{"formula": "Ta₂O₅", "sg": "Pmmn, No. 59", "case": "substitutional Sn on the Ta site, dopant: Sn, 12.5%", "xc": "PBEsol", "remark": "doubtful", "cell spin magnetic moment [μB]": 0.303, "largest local magnetic moment (spin contribution) [μB]": 0.041}
{"formula": "CaH₂PbO₂Br₂", "sg": "Cm, No. 8", "xc": "MACE-MPA-0 (machine-learned potential)", "minimum optical phonon frequency ω_min at the Γ point (imaginary modes negative) [cm-1]": 46.64}